| crystal | symmetry | case | method | remark | result |
|---|---|---|---|---|---|
| ordered Hf0.5Zr0.5O2 | Pc | F dopant on an O site, polar orthorhombic phase, Hf and Zr in alternate (001) planes, charge -1, on the O site with 2 Zr at 2.03 to 2.16 Å and 1 Hf at 2.13 Å, atom: Zr with 6 O at 2.09 to 2.51 Å and 1 F at 2.21 Å, 2.2 Å from the defect | r2SCAN | - | ground-state partial charge on zirconium from Bader analysis 2.23 e; Bader charge difference Δq of Zr (defective minus pristine crystal) -0.44 e |
| wurtzite GaN with 8.33% Y on the cation sublattice | - | (0001) film, +3% biaxial strain, Ga44Y4N48 SQS cell, homogeneous polarization switching via the h-BN-like structure | LDA | not checked against measurements | ferroelectric switching barrier 366.9 meV per formula unit; total energy change on polarization reversal with the dopant configuration frozen 0.3 meV per formula unit |
| Cl-adsorbed Ru(0001) (θ = 15.9 Cl/nm², initially adsorbate-free surface) | - | 0.76 nm² slab cell | r2SCAN+rVV10 | a rebuilt layer, which a real surface needn't reach; from a provisional projection | ICOHP_avg,before of retained Ru–Ru back bonds for surface Ru that ends up bonded to 2 added Cl -1.58 eV; average back-bond ICOHP to Ru after surface modification (unbroken bonds, surface Ru with 2 added Cl) -1.51 eV |
| hydroxylated MgO(111) (13.1 bridging OH/nm²) | - | Cl atom (bonded to Si; accepting 2 H bonds from O; one of 2 alike) of intact adsorbed SiCl4, θ = 1.09 nm⁻² | r2SCAN ΔSCF on r2SCAN+rVV10 geometries | its lab check passed, but had no case like this; a bond of the surface opens | binding energy E_b of the chlorine 2p3/2 level with respect to the vacuum level of the surface without adsorbates (calibrated to one measured line) 201.43 eV |
| amorphous InGaZnO4 | - | O atom (bonded to 3 In and 1 Ga; 2.92 Å from the defect) at interstitial H (charge +1; as a hydroxyl; nearest metals In at 2.5 Å, In at 2.7 Å, Ga at 2.7 Å, Ga at 2.9 Å and In at 3.1 Å) | LAK on r2SCAN geometries | such values missed their lab check; a learned potential made the glass | NQCC C_Q for ¹⁷O -1.35 MHz |
| aqueous-phase hydrolysis of the Si-O linkage by H3O⁺ in the Si(OSiH3)(OH)F-OSiH3 cluster representing SiO2 | - | 3 extra explicit H2O, [etchant] = 1 M, associative pathway | LC-ωPBE-D3(BJ)/SMD//B3LYP-D4 | this method missed its lab check; the change with temperature is unreliable; probably too high, as the hydronium must stay beside the bond | log10 k (Eyring, per bond, k in s⁻¹, 80 °C, 1 M etchant) -1.3; log10 k (Eyring, per bond, k in s⁻¹, 160 °C, 1 M etchant) -0.7 |
| amorphous Al2O3 surface bearing 7.2 OH groups per nm² | - | MoO2Cl2 adsorbed on a full inhibitor layer of 1-octanethiol (bound by OctSH + OH* → C8H17S* + H2O; 4.5 per nm²), less one molecule per cell,, in-plane cell area 1.11 nm², pressure of the gas 10 Pa | transition-state theory on optB88-vdW//r2SCAN+rVV10 | not checked against measurements; one patch of a glass that a learned potential made; the slab has a lower form; with estimated vibrations | log10 θ_eq of the intact molecule at 400 °C, neglecting reactions -8.2 |
| HBr on H-covered Co(0001) (θ_H = 1 ML, fcc hollows) | - | molecularly adsorbed at 1.19 per nm² | rev-vdW-DF2 | not checked against measurements | ΔE_ads (negative means binding) -0.17 eV |
| Br2 adsorbed on single-layer MoS2 without a substrate | - | molecularly adsorbed at 0.72 per nm² | r2SCAN+rVV10 | - | Bader charge on the adsorbate (net, positive for electron loss) -0.11 e; ΔE_vac on adsorption 0.44 eV |
| amorphous Ga-Zn oxide (Ga:Zn = 1:5) | - | Zn atom (bonded to 4 O; 3.27 Å from the defect) at interstitial H (charge -1; as H on metal; nearest metals Zn at 1.7 Å, Zn at 1.8 Å, Zn at 2.6 Å, Zn at 3.3 Å and Zn at 3.3 Å) | r2SCAN | such values missed their lab check; a learned potential made the glass; usually not the lowest form at this charge; the sign means little, as η is near 1 | C_Q(⁶⁷Zn) -25.8 MHz; EFG asymmetry parameter η 0.90 |
| aluminum- and chlorine-doped TiO2 anatase (1 Al in place of titanium and 1 Cl in place of oxygen in 8 formula units) | - | lowest-energy config. found, stress σ = 0, s.g. P1, ideal anatase axes a ≤ b | PBEsol | the same calculation in PBEsol on the r2SCAN+rVV10 structure missed its lab check | electronic dielectric constant along a 6.31; high-frequency relative permittivity ε_∞ in the b direction 5.91; ε_∞ along c 5.87 |
| O vacancy in the vicinity of the a-In3GaZn2O8/a-Al2O3 interface | - | 1.7 Å into the amorphous In3GaZn2O8 from interface 2, total charge 0, reaction: the O vacancy + H2 → 2 H on its cations | RPBE + transition-state theory with a kT/h prefactor | one path at one site in one model; an end point may not be fully relaxed; not checked against measurements | log10 of the ZPE-corrected forward rate constant in s⁻¹ at 125 °C -3.4; log10 of the ZPE-corrected forward rate constant in s⁻¹ at 400 °C 3.5; log10 of the reverse-reaction rate per second with zero-point vibrational energy correction, 125 °C 1.2; log10 of the reverse-reaction rate per second with zero-point vibrational energy correction, 400 °C 6.2 |
| single gas-phase pair of neutral Zn and Ge atoms | - | spin treatment: unrestricted, state: lowest found | scalar-relativistic r2SCAN | - | expectation value of the total spin-squared operator S² at r = 1.2 Å 2.01; expectation value of the total spin-squared operator S² at r = 1.3 Å 2.01; expectation value of the total spin-squared operator S² at r = 1.4 Å 2.01; expectation value of the total spin-squared operator S² at r = 1.5 Å 2.01; expectation value of the total spin-squared operator S² at r = 1.6 Å 2.01; expectation value of the total spin-squared operator S² at r = 1.8 Å 2.01 |
| adsorbate-free Ir (111) facet | - | Cl atom (bonded to Ti) of intact adsorbed TiCl4, θ = 0.98 nm⁻² | r2SCAN on r2SCAN+rVV10 geometries | - | Bader effective charge of chlorine in the ground state -0.55 e; Bader charge on Cl in the core-hole state, including the charge of the hole 0.04 e; adsorbate's uptake of Bader electrons in response to core ionisation (overstates the charge transfer) 0.67 |
| clean anatase TiO2(101) with adsorbed HCHO | - | molecularly adsorbed at 0.86 per nm² | r2SCAN+rVV10 | - | shortest bond from adsorbate O to surface Ti 1.86 angstrom; shortest bond from adsorbate C to surface O 1.42 angstrom; largest change in C-O bond length on adsorption 0.184 angstrom; largest change in C-H bond length on adsorption -0.011 angstrom |
| freestanding HfO2 membrane with (101) faces and 6 cation layers, derived from the tetragonal P42/nmc polymorph | - | indexed on a 3.6 × 3.6 × 5.2 Å cell, bare, doped with 1 Si for Hf per 45 Å² cell, dopants in the second cation layer | LDA on r2SCAN+rVV10 geometries | the same calculation in r2SCAN+rVV10 missed its lab check | energy change on moving Si from the middle of the film to this site (negative if favorable) -0.068 eV per Si |
| reaction RuCl2(CO)3(g) → RuCl2(CO)2(g) + CO(g) | - | - | PBE0-D3(BJ)//ωB97X-D3(BJ) | not checked against measurements | dissociation energy at 0 K 1.42 eV |
| 4H-SiC | - | C-on-Si antisite defect, 4H polytype, charge 0, C3v symmetry, local vibrational mode: the highest of 3, mostly of atoms other than the defect's C, in a phonon gap | r2SCAN | its lab check passed, but had no case like this | harmonic vibrational wavenumber 718 cm^-1 |
| Cu_Zr in a-ZrB2 | - | mean value over the sites sampled | r2SCAN | not checked against measurements; a learned potential made the glass; some hops end in hardly any well; sites were chosen for an easy hop of the host's atom | jump barrier into an adjacent zirconium vacancy 0.63 eV |
| gas-phase DEA reaction InH(OH) + e⁻ → In(OH) + H⁻ | - | - | CCSD(T)//ωB97X-D3(BJ) | not checked against measurements | thermochemical threshold E_th(0 K) 0.09 eV |
| densified vitreous SiO2 | - | one Ar atom, at the migration bottleneck of one glass model, inside a ring with 7 Si and 7 O members, centred 1.83 Å from the nearest atom before gas insertion, tightest contact 2.43 Å from guest Ar to host O | r2SCAN+rVV10 | the glass is a bond-switching model | length of the activated jump 5.3 angstrom; max. net displacement of a matrix atom in the diffusion jump 0.4 angstrom; saddle-point energy of that single hop relative to its higher-energy endpoint (lower-precision settings) 2.04 eV; single-hop migration barrier from the deeper site (coarser settings) 2.55 eV |
| gas-phase bond fission of NbF2Cl yielding NbFCl + F | - | - | PBE0-D3(BJ)//ωB97X-D3(BJ) | not checked against measurements | dissociation energy at 0 K 5.77 eV |
| gas-phase ligand exchange Rh(C2H4)2Cp + AlCl3 → Rh(C2H4)2Cl + AlCpCl2 | - | - | ωB97M-V//ωB97X-D3(BJ) | not checked against measurements; a lower saddle may exist | enthalpy of the singlet transition state for step 1 of 2 relative to the separated reactants at 298 K 5.3 kJ/mol |
| surface reaction AlH2Cl* → AlHCl* + H* on the Al-terminated γ-TiAl(110) surface | - | - | RPBE//rev-vdW-DF2 | - | TS energy vs. gas-phase reactant -1.44 eV |
| the gas-phase dissociation HCOF → HCO + F | - | - | CCSD(T)//ωB97X-D3(BJ) | not checked against measurements | dissociation energy at 0 K 5.11 eV |
| single gas-phase pair of neutral Zn and In atoms | - | lowest-lying state found, rV(r)/(Z_1Z_2) in atomic units | scalar-relativistic r2SCAN | not checked against measurements | interatomic screening function at 0.7 Å separation 0.0225; interatomic screening function at 0.8 Å separation 0.0158; interatomic screening function at 0.9 Å separation 0.0113; interatomic screening function at 1 Å separation 0.00795; interatomic screening function at 1.1 Å separation 0.00547; interatomic screening function at 1.2 Å separation 0.00376 |
| wurtzite GaN | P63mc | interstitial Ga, charge +1, atom: N with 5 Ga at 2.01 to 2.10 Å, 2.1 Å from the defect | r2SCAN ΔSCF | such values missed their lab check | N 1s core-level shift (CLS) referenced to the ideal bulk crystal 0.77 eV; N 1s initial-state CLS vs. defect-free bulk 1.07 eV; core-hole screening component of the nitrogen 1s XPS chemical shift vs. the defect-free crystal -0.30 eV |
| gas-phase dissociative electron attachment e⁻ + MoCl(NCMe) → MoCl⁻ + MeCN | - | NCMe: acetonitrile | r2SCAN-D4//ωB97X-D3(BJ) | not checked against measurements; a ground state's spin is unsure | thermochemical threshold E_th(0 K) 0.35 eV |
| gas-phase dissociative ionization e⁻ + Se(vinyl)2 → Se(vinyl)⁺ (rearranged) + C2H3 + 2 e⁻ | - | - | ωB97M-V//ωB97X-D3(BJ) | not checked against measurements; a ground state's spin is unsure | thermochemical threshold E_th(0 K) 11.54 eV |
| diamond cubic Si | Fd-3m | interstitial Ca, net spin 1 μB at charge +1 and 2 μB at charge 0 | DD-r2SCAN | the spin is unsure; depends on the cell's size; such values missed their lab check | E(q = +1, R_eq of q = 0) − E(q = +1, R_eq of q = +1) 0.02 eV; mean number of phonons emitted (Huang–Rhys factor) on relaxing in charge state +1 from the charge 0 geometry 0.72; effective vibrational quantum ħΩ at charge +1 along the generalized coordinate Q between charge states +1 and 0 29 meV; E(q = 0, R_eq of q = +1) − E(q = 0, R_eq of q = 0) 0.02 eV; mean number of phonons emitted (Huang–Rhys factor) on relaxing in charge state 0 from the charge +1 geometry 0.62; effective vibrational quantum ħΩ at charge 0 along the generalized coordinate Q between charge states +1 and 0 26 meV |
| α-AlF3(01-12) carrying one AlF3 adspecies | - | ligand transfer F* + SiHCl(CH3)2 → H* + SiFCl(CH3)2, which hands H to the added Al atom (originally bonded to 5 F), 1.92 nm² slab cell | r2SCAN+rVV10 | - | interatomic H-Al distance in the activated complex (bond made by the reaction) 1.66 angstrom; interatomic Si-F distance in the activated complex (bond made by the reaction) 1.82 angstrom; silicon-hydrogen distance in the transition-state geometry, for the bond that breaks 1.77 angstrom; fluorine-aluminum distance in the transition-state geometry, for the bond that breaks 1.85 angstrom; ω_imag at the TS, lower bound on its absolute value 59 cm^-1 |
| O2 group replacing one Se atom in a suspended 1T-HfSe2 monolayer | - | - | HSE06 | the same atoms are lower as another defect; an unsure charge correction; such values missed their lab check | (0/2+) defect level above the top of the valence band -0.21 eV; (0/2+) defect level below the bottom of the conduction band 1.57 eV; position of the +2/0 defect transition level relative to E_vac -6.35 eV |